compound & case & functional & remark & net GPC (Sc, 200 °C) [atoms/nm²] \\
\hline
thermal ALD of ScSi on Sc/Si-terminated ScSi(010) (axes c < a < b) from Sc(N(CH3)2)3, then SiCl4, then H2 & doses: 10 Pa for 2 s then 100 Pa for 10 s then 100 Pa for 10 s, with 5 s purges & a mean-field microkinetic model on r2SCAN+rVV10//rev-vdW-DF2 (worse than guessing on published processes) & this model missed its lab check; the model has no silicide that is richer in Si; growth from the precursor alone may be false; the model has no sink for the precursor's carbon, so any that stays limits growth; some by-products' volatility is assumed; saturation is unsure, as dense layers rebuild the surface; no growth of ScSi, with solid SiC favoured; that may be false, as this functional puts deposition too far uphill & 0.00 \\